DFT results

Formula; Case; Functional; Remark; d_min(Ba–S), q = 0 [Å]; off-centre displacement of the Ba atom at charge 0 [Å]
2H-WS2; Ba on the W site; r2SCAN+rVV10; this charge state isn't settled; 2.64; 0.77